Computed values

According to r2SCAN molecular dynamics, the recoil ejection of Ir from the surface of clean (100)-oriented iridium surface (recoil atom: outermost Ir, Ir–Ir bonds to surface: 8, direction: outward normal, recoil energy: 9.032 eV, cell area: 1.18 nm², temperature: 0 K, trajectories: 1) has a normal component of the Ir kinetic energy after 187.58 fs of 0.95 eV and a normal component of the Ir kinetic energy after 247.58 fs of 0.67 eV.